compound; functional; VBO (film relative to the substrate) [eV]; CBO (film relative to the substrate) [eV]
P-3m1 CaCd2Sb2(0001) on C2/c VS4(11-1); r2SCAN+rVV10 with HSE06 band edges; 1.51; 0.530